When a neutral Y vacancy defect (v_Y) in Mg₃YZn₃ (space group P6₃/m) (28-atom supercell) is calculated with HSE06 hybrid DFT, the near-Fermi-level density of states (DOS, window half-width ≈ 0.4 eV) is 0.382 states/eV per atom.